At the r2SCAN+rVV10 level, the ligand transfer O* + SOCl2 → O-SOCl* + Cl*, which hands Cl to a top Zr atom (originally bonded to 6 O) on clean monoclinic ZrO₂(1̄11) surface (in-plane supercell area: 1.33 nm2) shows a Cl-Zr separation at the saddle point (bond formed in the reaction) of 2.57 Å, a S-O separation at the saddle point (bond formed in the reaction) of 1.64 Å, a r(S-Cl) at the TS, bond broken of 2.56 Å and a lower bound on the imaginary frequency of the transition state of 122 cm-1. According to r2SCAN+rVV10, the ligand transfer F* + SiCl2(CH3)2 → Cl* + SiFCl(CH3)2, which hands Cl to a top Zr atom (originally bonded to 6 F) on β-ZrF4(100) (1.54 nm² cell) has a Cl-Zr separation at the saddle point (bond formed in the reaction) of 2.52 Å, a Si-F separation at the saddle point (bond formed in the reaction) of 2.11 Å, a r(Si-Cl) at the TS, bond broken of 2.52 Å, a r(F-Zr) at the TS, bond broken of 2.03 Å and a lower bound on the imaginary frequency of the transition state of 193 cm-1.